SrHgSn (No. 186), +1% uniaxial strain parallel to [0001] by r2SCAN+SOC => N(E) within ~0.2 eV of EF 0.121 states/eV per atom, energy difference ΔE with respect to the unstrained lattice 0.085 meV/atom, uniaxial stress (tension positive) 0.084 GPa
VO2 (No. 225), cell parameters taken from CrO2 by SCAN+rVV10 => N(E) within ~0.2 eV of EF 0.601 states/eV per atom, average Fermi velocity 1.532 10⁵ m/s, spin polarisation near the Fermi level 100 %, maximum spin magnetic moment on a single atom 1.151 μ_B
Ta3Nb2 (No. 166) by PBEsol => N(E) within ~0.2 eV of EF 1.301 states/eV per atom, G_Hill 61.45 GPa, Young's modulus (Voigt–Reuss–Hill average) 167.0 GPa, elastic modulus C11 276.1 GPa, elastic modulus C12 156.9 GPa, elastic modulus C13 156.7 GPa
BaAuZn2Si (No. 107) by vdW-DF3-opt2 => N(E) within ~0.2 eV of EF 0.373 states/eV per atom
Pt3Ag2 (No. 164) by MS0 => N(E) within ~0.2 eV of EF 0.802 states/eV per atom
Nb2CrFe (No. 225) by HSE06 => N(E) within ~0.2 eV of EF 0.266 states/eV per atom, G_Hill 112.3 GPa, Young's modulus (Voigt–Reuss–Hill average) 289.8 GPa, elastic modulus C11 458.6 GPa, elastic modulus C12 115.2 GPa, elastic modulus C44 84.03 GPa
HfTiAu2 (No. 99) by optB88-vdW => N(E) within ~0.2 eV of EF 0.531 states/eV per atom, average Fermi velocity 4.328 10⁵ m/s
InAlS2 (No. 140) by WC => N(E) within ~0.2 eV of EF 0.068 states/eV per atom
IrPtNiSi3 (No. 160), cell parameters taken from CoPtNiSi3 by r2SCAN+rVV10 => N(E) within ~0.2 eV of EF 0.409 states/eV per atom
NbIr3 (Pm-3m) by rev-vdW-DF2 => N(E) within ~0.2 eV of EF 0.409 states/eV per atom, average Fermi velocity 5.999 10⁵ m/s
W3Se4Te2 (No. 164), cell parameters taken from Zr3Se4Te2 by LDA => N(E) within ~0.2 eV of EF 0.604 states/eV per atom
Y2AgAuTe (No. 187) by HISS => N(E) within ~0.2 eV of EF 0.752 states/eV per atom, elastic modulus C11 87.02 GPa, elastic modulus C12 66.15 GPa, elastic modulus C13 52.36 GPa, elastic modulus C33 70.25 GPa, elastic modulus C44 -10.70 GPa